First-principles data

r2SCAN+rVV10 gives a 4-atom Co cluster on α-cristobalite SiO2(101) with 4.9 Si-CH3 per nm² (lowest form found, unreacted with the surface) (remark: this method missed its lab check; rests on an intact structure that is metastable against reacting with the surface) an energy gain per atom on clustering of isolated adatoms (positive if clustering is favorable) of 1.53 eV, a mean adsorption energy per atom relative to free atoms (positive = exothermic) of 2.08 eV and a fragmentation energy into adsorbed clusters of 2 and 2 atoms of 2.40 eV.